DFT results

r2SCAN meta-GGA gives Pd2CuSb (Fm-3m) a bare intraband plasma frequency ħω_p of 6.72 eV, a lowest-energy plasmon of 12.59 eV, a solar absorptance of an opaque sample of 36 %, a daylight transmittance of a 10 nm film of 39 % and a ⟨ε2^inter⟩ (800–2500 nm) of 17.
r2SCAN meta-GGA gives Sc3Pd7 (C2/m) a second-order elastic constant C11 of 222 GPa, a second-order elastic constant C12 of 128 GPa, a second-order elastic constant C13 of 91.9 GPa, a second-order elastic constant C22 of 207 GPa, a second-order elastic constant C23 of 119 GPa and a second-order elastic constant C33 of 242 GPa.
r2SCAN meta-GGA predicts that Pb2O2H2BrCl (Cm, No. 8) has an electron DOS mass mde of 0.78 m_e, an electron effective density of states (Nc) at 300 K of 1.7e+19 cm⁻³, an energy separation to the next conduction band of 0.38 eV, a hole effective mass mh* of 1.2 m_e, a mdh* of 4.5 m_e and a NV (300 K) of 2.4e+20 cm⁻³.
r2SCAN shifted to the HSE06 gap gives Hg3HfSe2F6 (P-3m1) an index of refraction at 589 nm for light polarized perpendicular to the c-axis of 2.13 and a nc(589 nm) of 2.02.